Computed values

SOGGA gives cubic aluminum orthoniobate (AlNbO4) (No. 216) an energy relative to the C2/m structure of 128.7 meV/atom.